Computed values

HSE06 + SOC predicts that electron carriers in Br5 In1 Sn2 [I4/mcm] has a 900 K Seebeck coefficient when doped to 1e+18 carriers per cubic centimeter of -634 μV/K, a 900 K Seebeck coefficient when doped to 1e+19 carriers per cubic centimeter of -437 μV/K, a 900 K Seebeck coefficient when doped to 1e+20 carriers per cubic centimeter of -247 μV/K and a 900 K Seebeck coefficient when doped to 1e+21 carriers per cubic centimeter of -106 μV/K.

HSE06 + SOC gives p-type carriers in silver(I) nitrate [R3m] a 900 K Seebeck coefficient when doped to 1e+18 carriers per cubic centimeter of 856 μV/K, a 900 K Seebeck coefficient when doped to 1e+19 carriers per cubic centimeter of 658 μV/K, a 900 K Seebeck coefficient when doped to 1e+20 carriers per cubic centimeter of 460 μV/K and a 900 K Seebeck coefficient when doped to 1e+21 carriers per cubic centimeter of 263 μV/K.

HSE06 + SOC gives electron carriers in thallium oxalate [P21/c] a 900 K Seebeck coefficient when doped to 1e+18 carriers per cubic centimeter of -777 μV/K, a 900 K Seebeck coefficient when doped to 1e+19 carriers per cubic centimeter of -578 μV/K, a 900 K Seebeck coefficient when doped to 1e+20 carriers per cubic centimeter of -381 μV/K and a 900 K Seebeck coefficient when doped to 1e+21 carriers per cubic centimeter of -192 μV/K.

HSE06 + SOC predicts that electron carriers in Ca3 Mo1 O6 [C2/m] has a 900 K Seebeck coefficient when doped to 1e+18 carriers per cubic centimeter of -769 μV/K, a 900 K Seebeck coefficient when doped to 1e+19 carriers per cubic centimeter of -571 μV/K, a 900 K Seebeck coefficient when doped to 1e+20 carriers per cubic centimeter of -374 μV/K and a 900 K Seebeck coefficient when doped to 1e+21 carriers per cubic centimeter of -188 μV/K.

HSE06 + SOC predicts that electron carriers in Mo2 O8 Sc1 Tl1 [P-3m1] has a 900 K Seebeck coefficient when doped to 1e+18 carriers per cubic centimeter of -758 μV/K, a 900 K Seebeck coefficient when doped to 1e+19 carriers per cubic centimeter of -559 μV/K, a 900 K Seebeck coefficient when doped to 1e+20 carriers per cubic centimeter of -361 μV/K and a 900 K Seebeck coefficient when doped to 1e+21 carriers per cubic centimeter of -168 μV/K.

r²SCAN + SOC gives electron carriers in lithium monosilicide [I41/a] (remark: The undoped crystal's own electrons and holes change the coefficient by 10 μV/K or more up to 10¹⁹ per cm³ at 300 K, up to 10²⁰ at 600 K and up to 10²⁰ at 900 K, and the second set's often at heavier doping and lower temperature too. Those values hang on the gap, and on giving electrons and holes the same relaxation time. r2SCAN usually makes a gap too narrow. HSE06 gives these bands a gap of 0.23 eV) a 900 K Seebeck coefficient when doped to 1e+18 carriers per cubic centimeter of -28 μV/K, a 900 K Seebeck coefficient when doped to 1e+19 carriers per cubic centimeter of -42 μV/K, a 900 K Seebeck coefficient when doped to 1e+20 carriers per cubic centimeter of -144 μV/K and a 900 K Seebeck coefficient when doped to 1e+21 carriers per cubic centimeter of -115 μV/K.

r²SCAN + SOC predicts that electron carriers in Ga1 O3 Sc1 [C2/c] has a 900 K Seebeck coefficient when doped to 1e+18 carriers per cubic centimeter of -592 μV/K, a 900 K Seebeck coefficient when doped to 1e+19 carriers per cubic centimeter of -396 μV/K, a 900 K Seebeck coefficient when doped to 1e+20 carriers per cubic centimeter of -217 μV/K and a 900 K Seebeck coefficient when doped to 1e+21 carriers per cubic centimeter of -109 μV/K.

HSE06 + SOC predicts that p-type carriers in Ca1 Ge2 Hf1 O7 [C2] has a 900 K Seebeck coefficient when doped to 1e+18 carriers per cubic centimeter of 813 μV/K, a 900 K Seebeck coefficient when doped to 1e+19 carriers per cubic centimeter of 615 μV/K, a 900 K Seebeck coefficient when doped to 1e+20 carriers per cubic centimeter of 417 μV/K and a 900 K Seebeck coefficient when doped to 1e+21 carriers per cubic centimeter of 221 μV/K.